Computed values

SiH2(GeH3)-H cluster modelling SiGe, with its Si-H bond oxidized by H2O2 + F⁻ in aqueous solution, stepwise oxidation mechanism, with 3 additional explicit waters, etchant as a preformed complex at 1 M by ωB97M-V/C-PCM//B3LYP-D4 (remark: this method missed its lab check; the change with temperature is unreliable) => log10(k_Eyring/s⁻¹) per bond at 80 °C with 1 mol/L pre-associated etchant -6.5
wet-etch step in which aqueous HF2⁻ with NH4⁺ cleaves the Ge-Ge bond of GeH(GeH3)2-GeH3 (cluster model of Ge), extra explicit H2O: 3, etchant: 1 mol/L, preassociated, pathway: direct, no adduct by LC-ωPBE-D3(BJ)/SMD//B3LYP-D4 (remark: this method missed its lab check; the change with temperature is unreliable; rough, as its top isn't a saddle; ωB97M-V's barriers for Ge and SiGe are far above those from measured etch rates) => log10(k_Eyring/s⁻¹) per bond at 80 °C with 1 mol/L pre-associated etchant -14.3
H3PO4-mediated Ge–Si bond hydrolysis in GeH3–SiH3 (SiGe cluster model) in water, microsolvated by 3 additional H2O, c(etchant) = 1 mol/L, direct path without an adduct by PBE0-D3(BJ)/SMD//B3LYP-D4 (remark: this method missed its lab check; the change with temperature is unreliable; ωB97M-V's barriers for Ge and SiGe are far above those from measured etch rates) => base-10 logarithm of the per-bond Eyring rate in s⁻¹ at 80 °C and an etchant concentration of 1 mol L⁻¹ -15.9, base-10 logarithm of the per-bond Eyring rate in s⁻¹ at 160 °C and an etchant concentration of 1 mol L⁻¹ -12.1
aqueous cleavage of the Ge-Si bond of Ge(OH)-Si at a corner of a ten-atom cage cut from silicon and capped with H, as on a (111) face, with Si elsewhere (a cluster model of SiGe) by OH⁻, with 3 extra explicit water molecules and 1 M etchant, via an associative route by r2SCAN-D4/SMD//B3LYP-D4 (remark: this method missed its lab check; the change with temperature is unreliable; ωB97M-V's barriers for Ge and SiGe are far above those from measured etch rates) => base-10 logarithm of the per-bond Eyring rate in s⁻¹ at 80 °C and an etchant concentration of 1 mol L⁻¹ -0.6
the aqueous cleavage of the Ge-F bond of Ge(OH)3-F by HF, 3 further explicit waters, etchant at 1 mol/L, associative path by r2SCAN-D4/SMD//B3LYP-D4 (remark: this method missed its lab check; the change with temperature is unreliable) => base-10 logarithm of the per-bond Eyring rate in s⁻¹ at 80 °C and an etchant concentration of 1 mol L⁻¹ 8.7
HfF3-NH2 + HF2⁻ reaction in water (Hf–N cleavage, cluster model of an oxidized Hf nitride surface), with 3 extra explicit water molecules and 1 M etchant, route where the new group first attaches to the metal by PBE0-D3(BJ)/SMD//B3LYP-D4 (remark: this method missed its lab check; the change with temperature is unreliable; the metal has fewer neighbors than in many solids, so may react far more easily than its film; the metal may hold too few waters; ωB97M-V's barriers on metals are below measured ones) => base-10 logarithm of the per-bond Eyring rate in s⁻¹ at 80 °C and an etchant concentration of 1 mol L⁻¹ 5.2
Ge-O bond scission in GeF3-OSi(OH)3 (Ge silicate cluster model) by aqueous HF in the presence of H3O⁺, explicit solvation by 3 extra waters, 1 molar etchant in preassociated form, associative channel by r2SCAN-D4/SMD//B3LYP-D4 (remark: this method missed its lab check; the change with temperature is unreliable) => log10(k_Eyring/s⁻¹) per bond at 80 °C with 1 mol/L pre-associated etchant 7.0
Si–O bond cleavage in SiF3-OSi(OH)3 (a cluster model of SiO2) by OH⁻ in aqueous solution, 1 extra explicit H2O, 1 M etchant, associative mechanism by ωB97M-V/C-PCM//B3LYP-D4 (remark: this method missed its lab check; the change with temperature is unreliable; with so few waters the barrier may be far off) => base-10 logarithm of the per-bond Eyring rate in s⁻¹ at 80 °C and an etchant concentration of 1 mol L⁻¹ -0.5
aqueous cleavage of the Si-O bond of Si(OH)-O at a bridgehead of the cage Si(OSiH2O)3SiH (a cluster model of SiO2) by water (helped by H3PO4), with 3 extra explicit water molecules and 1 M etchant, via an associative route by LC-ωPBE-D3(BJ)/SMD//B3LYP-D4 (remark: this method missed its lab check; the change with temperature is unreliable) => base-10 logarithm of the per-bond Eyring rate in s⁻¹ at 80 °C and an etchant concentration of 1 mol L⁻¹ -1.5, base-10 logarithm of the per-bond Eyring rate in s⁻¹ at 160 °C and an etchant concentration of 1 mol L⁻¹ -1.1
the aqueous cleavage of the Si-O bond of SiF3-OGa(OH)2(H2O) (a cluster model of a silicate of Ga) by H3PO4, 3 further explicit waters, etchant at 1 mol/L, associative path by ωB97M-V/C-PCM//B3LYP-D4 (remark: this method missed its lab check; the change with temperature is unreliable; the metal has fewer neighbors than in many solids, so may react far more easily than its film; the metal may hold too few waters; forms with a further bridge, which can be much lower, were left out) => base-10 logarithm of the per-bond Eyring rate in s⁻¹ at 80 °C and an etchant concentration of 1 mol L⁻¹ 5.4, base-10 logarithm of the per-bond Eyring rate in s⁻¹ at 160 °C and an etchant concentration of 1 mol L⁻¹ 6.5
water-induced Si–Cl bond scission in the Si(SiH3)3–Cl cluster model of post-halogen-etch Si in aqueous media, 2 additional explicit water molecules, pure water, associative mechanism by r2SCAN-D4/SMD//B3LYP-D4 (remark: this method missed its lab check; the change with temperature is unreliable) => log10(k_Eyring/s⁻¹) per bond at 80 °C in pure water 7.4, log10(k_Eyring/s⁻¹) per bond at 160 °C in pure water 6.8
aqueous etch step in which acid hydrolysis with H3O⁺ breaks the Si-N bond of SiF2-NH in silicon nitride modeled as the ring cluster SiF2NH(SiH2NH), microsolvated by 3 additional H2O, c(etchant) = 1 mol/L, direct path without an adduct by r2SCAN-D4/SMD//B3LYP-D4 (remark: this method missed its lab check; the change with temperature is unreliable; rough, as its top isn't a saddle; ωB97M-V's Si-N barriers are far below those from measured etch rates) => base-10 logarithm of the per-bond Eyring rate in s⁻¹ at 80 °C and an etchant concentration of 1 mol L⁻¹ 5.4, base-10 logarithm of the per-bond Eyring rate in s⁻¹ at 160 °C and an etchant concentration of 1 mol L⁻¹ 5.3
In–O cleavage of [In(OH)3-OSi(OH)3]⁻(aq) by HF2⁻(aq) (In silicate cluster model), with 3 extra explicit water molecules and 1 M etchant, route where the new group first attaches to the metal by ωB97M-V/SMD//B3LYP-D4 (remark: this method missed its lab check; continuum solvation is poor at so high a charge; the metal has fewer neighbors than in many solids, so may react far more easily than its film; the metal may hold too few waters; ωB97M-V's barriers on metals are below measured ones; forms with a further bridge, which can be much lower, were left out) => base-10 logarithm of the per-bond Eyring rate in s⁻¹ at 25 °C and an etchant concentration of 1 mol L⁻¹ 8.5
Si–Si bond cleavage in the silicon cluster model SiH2F-SiH3 by OH⁻ in the presence of N(CH3)4⁺ in aqueous solution, explicit solvation by 3 extra waters, 1 molar etchant in preassociated form, associative channel by r2SCAN-D4/SMD//B3LYP-D4 (remark: this method missed its lab check; the change with temperature is unreliable; rough, as its top isn't a saddle) => log10(k_Eyring/s⁻¹) per bond at 80 °C with 1 mol/L pre-associated etchant 7.5
cleavage of the B–N bond between B(NH2)(OH) and NHB(NH2)2 by HF (aq), cluster model of BN, with 3 extra explicit water molecules and 1 M etchant, via an associative route by ωB97M-V/C-PCM//B3LYP-D4 (remark: this method missed its lab check; the change with temperature is unreliable; probably overstates the barrier, as another protonated group would leave first) => base-10 logarithm of the per-bond Eyring rate in s⁻¹ at 80 °C and an etchant concentration of 1 mol L⁻¹ 4.3
aqueous cleavage of the Si-N bond of Si(SiH3)(NH2)2-NHSiH3 (a cluster model of silicon-rich nitride) by HF with H3O⁺, explicit solvation by 3 extra waters, 1 molar etchant in preassociated form, associative channel by LC-ωPBE-D3(BJ)/SMD//B3LYP-D4 (remark: this method missed its lab check; the change with temperature is unreliable; probably overstates the barrier, as another protonated group would leave first; ωB97M-V's Si-N barriers are far below those from measured etch rates) => log10(k_Eyring/s⁻¹) per bond at 80 °C with 1 mol/L pre-associated etchant 7.1
breaking of the Ge–O bond of cluster Ge(GeH3)3–OGeH3 (model of the native oxide on germanium) by HCl in water, explicit solvation by 3 extra waters, 1 molar etchant in preassociated form, associative channel by PBE0-D3(BJ)/SMD//B3LYP-D4 (remark: this method missed its lab check; the change with temperature is unreliable; rough, as its top isn't a saddle) => log10(k_Eyring/s⁻¹) per bond at 80 °C with 1 mol/L pre-associated etchant 6.6
the aqueous cleavage of the Si-O bond of Si(OSiH3)2(OH)-OSiH3 (a cluster model of SiO2) by H3PO4 with H3O⁺, 3 further explicit waters, etchant at 1 mol/L, its parts already together, associative path by ωB97M-V/C-PCM//B3LYP-D4 (remark: this method missed its lab check; the change with temperature is unreliable) => log10(k_Eyring/s⁻¹) per bond at 80 °C with 1 mol/L pre-associated etchant -2.2, log10(k_Eyring/s⁻¹) per bond at 160 °C with 1 mol/L pre-associated etchant -1.7
NH3-mediated Ge–Si bond hydrolysis in GeH2(OH)–SiH3 (SiGe cluster model) in water, microsolvated by 3 additional H2O, c(etchant) = 1 mol/L, direct path without an adduct by ωB97M-V/C-PCM//B3LYP-D4 (remark: this method missed its lab check; the change with temperature is unreliable; ωB97M-V's barriers for Ge and SiGe are far above those from measured etch rates) => base-10 logarithm of the per-bond Eyring rate in s⁻¹ at 80 °C and an etchant concentration of 1 mol L⁻¹ -7.4
the aqueous cleavage of the Ta-O bond of TaO(OH)2-OTaO(OH)2 (a cluster model of Ta2O5) by acid hydrolysis with H3O⁺, 3 further explicit waters, etchant at 1 mol/L, hydrolysis by PBE0-D3(BJ)/SMD//B3LYP-D4 (remark: this method missed its lab check; the change with temperature is unreliable; the metal has fewer neighbors than in many solids, so may react far more easily than its film; the metal may hold too few waters; ωB97M-V's barriers on metals are below measured ones; forms with a further bridge, which can be much lower, were left out) => base-10 logarithm of the per-bond Eyring rate in s⁻¹ at 80 °C and an etchant concentration of 1 mol L⁻¹ 3.5, base-10 logarithm of the per-bond Eyring rate in s⁻¹ at 160 °C and an etchant concentration of 1 mol L⁻¹ 5.2
aqueous cleavage of the Ti-N bond of Ti(OOH)(OH)2-NHTi(OH)3 (a cluster model of titanium nitride in peroxide) by OH⁻, 3 extra explicit H2O, [etchant] = 1 M, hydrolysis pathway by LC-ωPBE-D3(BJ)/SMD//B3LYP-D4 (remark: this method missed its lab check; the change with temperature is unreliable; the metal has fewer neighbors than in many solids, so may react far more easily than its film; the metal may hold too few waters; ωB97M-V's barriers on metals are below measured ones; forms with a further bridge, which can be much lower, were left out) => base-10 logarithm of the per-bond Eyring rate in s⁻¹ at 80 °C and an etchant concentration of 1 mol L⁻¹ 9.2
ZrF3-NH2 + HF/H3O⁺ reaction (aq, Zr–N cleavage, cluster model of oxidized Zr nitride surface), 3 additional explicit water molecules, 1 M preassociated etchant, incoming ligand binds to the metal first by ωB97M-V/C-PCM//B3LYP-D4 (remark: this method missed its lab check; the change with temperature is unreliable; the metal has fewer neighbors than in many solids, so may react far more easily than its film; the metal may hold too few waters; ωB97M-V's barriers on metals are below measured ones) => log10(k_Eyring/s⁻¹) per bond at 80 °C with 1 mol/L pre-associated etchant 2.8
the aqueous cleavage of the Si-H bond of SiH3-H by HF2⁻ with NH4⁺, 3 further explicit waters, etchant at 1 mol/L, its parts already together, associative path by LC-ωPBE-D3(BJ)/SMD//B3LYP-D4 (remark: this method missed its lab check; the change with temperature is unreliable) => log10(k_Eyring/s⁻¹) per bond at 80 °C with 1 mol/L pre-associated etchant 0.8
Si–Ge bond cleavage in SiH2F-GeH3 (a cluster model of SiGe) by OH⁻ in aqueous solution, with 3 extra explicit water molecules and 1 M etchant, via an associative route by ωB97M-V/C-PCM//B3LYP-D4 (remark: this method missed its lab check; the change with temperature is unreliable; rough, as its top isn't a saddle; ωB97M-V's barriers for Ge and SiGe are far above those from measured etch rates) => base-10 logarithm of the per-bond Eyring rate in s⁻¹ at 80 °C and an etchant concentration of 1 mol L⁻¹ 5.8